{"compound": "Fe₉Al₂Ga intermetallic", "space_group": "#71", "method": "DFT-PBEsol", "average nearest-neighbor distance around Al (CN = 8) [Å]": 2.454}